First-principles data

DD-PBE0 predicts that hydrogen interstitial (H_i) in amorphous In-Mg oxide with In:Mg = 5:1 (mean value over the sites) (remark: a learned potential made the glass; not checked against measurements; in r2SCAN it would probably ionise first at some sites) has a minimum single-hop migration barrier of H among metal sites, q = -1 of 0.69 eV. HISS predicts that oxygen vacancy in amorphous mixed In–Sc oxide, metal ratio In:Sc = 5:1 (mean value over the sites) (remark: a learned potential made the glass; not checked against measurements) has a smallest single-jump barrier for the vacancy to move, charge +2 of 0.65 eV. r2SCAN meta-GGA predicts that the H₂ interstitial in amorphous In-Ga oxide with a cation ratio of In:Ga = 1:2 (average over sites adjacent to voids) (remark: a learned potential made the glass; not checked against measurements) has a lowest Em (single H₂ hop, q = 0) of 0.93 eV. DD-PBE0 predicts that Cl on O's site in amorphous Ga-Zn oxide (Ga:Zn = 2:1) (mean over sites) (remark: a learned potential made the glass; not checked against measurements; a lower hop is often missed; one hop doesn't show how mobile it is) has a lowest single-jump migration energy of Cl (charge +1) of 1.82 eV. r2SCAN meta-GGA gives hydrogen interstitial (H_i) in amorphous Ga-Sn oxide with Ga:Sn = 1:1 (mean value over the sites) (remark: a learned potential made the glass; not checked against measurements; only 5 of 12 sites gave a value) a lowest activation energy for one-step transfer of H from metal to oxygen forming OH, charge -1 of 0.52 eV. HSE06 hybrid DFT gives missing oxygen atom in amorphous In-Ga-Mg oxide with In, Ga and Mg in the atomic ratio 1:1:1 (mean across 3 O positions with 1 In/2 Ga/1 Mg coordination) (remark: a learned potential made the glass; not checked against measurements) a smallest single-jump barrier for the vacancy to move, charge +2 of 0.74 eV. r2SCAN meta-GGA gives oxygen interstitial (O_i) in amorphous In-Zn oxide with In:Zn = 2:1 (mean value over the sites) (remark: a learned potential made the glass; not checked against measurements; it may sooner change its charge at most sites; a lower hop is often missed) a lowest single-hop barrier (charge -2, the spare oxide ion moves on) of 0.96 eV and a lowest single-hop barrier (charge 0, the O-O bond passes to another pair of O) of 1.00 eV. r2SCAN meta-GGA gives one F atom replacing one O atom in a-InGaZnO₄ cooled at a rate of 270 K ps⁻¹ (mean value over the sites) (remark: a learned potential made the glass; not checked against measurements; a lower hop is often missed; one hop doesn't show how mobile it is) a lowest single-jump migration energy of F (charge +1) of 1.29 eV. HSE06 (relaxed in HSE06) gives F_O in amorphous In-Ga-Zn-O (In:Ga:Zn = 3:1:1) (mean value over the sites) (remark: a learned potential made the glass; not checked against measurements; a lower hop is often missed; one hop doesn't show how mobile it is) a lowest single-jump migration energy of F (charge +1) of 1.49 eV. HSE06 (relaxed in HSE06) gives hydrogen interstitial (H_i) in amorphous In-Sn oxide with In:Sn = 1:1 (mean value over the sites) (remark: a learned potential made the glass; not checked against measurements; in r2SCAN it would probably ionise first at some sites; a larger cell would probably lower r2SCAN's barrier at some sites) a minimum single-hop migration barrier of H among metal sites, q = -1 of 0.82 eV. r2SCAN meta-GGA gives Cl_O in amorphous In-Ga-Zn-O (In:Ga:Zn = 5:1:3) (mean value over the sites) (remark: a learned potential made the glass; not checked against measurements; a lower hop is often missed; one hop doesn't show how mobile it is) a lowest single-jump migration energy of Cl (charge +1) of 1.26 eV. HISS gives H_O in a-InSbO (In:Sb = 5:1) (mean value over the sites) (remark: a learned potential made the glass; not checked against measurements; in r2SCAN it would probably ionise first at some sites) a lowest activation energy for one-step transfer of H from metal to oxygen forming OH, charge +1 of 1.10 eV and a minimum single-hop migration barrier of H among metal sites, q = +1 of 1.90 eV. HISS gives F on O's site in amorphous In-Ga-Zn oxide (In:Ga:Zn = 1:3:2) (mean over sites) (remark: a learned potential made the glass; not checked against measurements; a lower hop is often missed; one hop doesn't show how mobile it is; the sites that gave a value needn't be typical) a lowest single-jump migration energy of F (charge +1) of 1.72 eV. DD-PBE0 gives the F_O defect in a-In-Zn-O (In/Zn = 1/5) (mean value over the sites) (remark: a learned potential made the glass; not checked against measurements; a lower hop is often missed; one hop doesn't show how mobile it is; the sites that gave a value needn't be typical) a lowest single-jump migration energy of F (charge +1) of 1.61 eV. HISS gives H_O in a-InGeO (In:Ge = 5:1) (mean value over the sites) (remark: a learned potential made the glass; not checked against measurements; in r2SCAN it would probably ionise first at some sites) a minimum single-hop migration barrier of H among metal sites, q = +1 of 1.40 eV and a lowest activation energy for one-step transfer of H from metal to oxygen forming OH, charge +1 of 1.25 eV. HSE06 hybrid DFT gives interstitial O in amorphous In-Ga oxide (In:Ga = 3:1) (mean over 3 sites with 2 In + 1 Ga around the defect's anion) (remark: a learned potential made the glass; not checked against measurements; it may sooner change its charge at some sites; a lower hop is often missed) a lowest single-hop barrier (charge -2, the spare oxide ion moves on) of 1.02 eV.